Computed values

| Compound | Symmetry | Theory | Result |
|---|---|---|---|
| ScHfWO6 | P4_2nm | r2SCAN+U and HSE06 | elastic constant C11 282 GPa; elastic constant C12 193 GPa; elastic constant C13 163 GPa; elastic constant C33 405 GPa; elastic constant C44 103 GPa; elastic constant C66 203 GPa |
| TeSO4 | Cc | r2SCAN meta-GGA | elastic constant C44 20.5 GPa; elastic constant C55 17.6 GPa; elastic constant C66 28.2 GPa; elastic constant C15 18.8 GPa; elastic constant C25 -6.1 GPa; elastic constant C35 -1.6 GPa |
| CsVP2S7 | C2 | r2SCAN and HSE06 | elastic constant C46 -0.6 GPa |
| SrAl4S7 | Pmn2_1 | r2SCAN meta-GGA | elastic constant C44 14.7 GPa; elastic constant C55 7.7 GPa; elastic constant C66 8.5 GPa |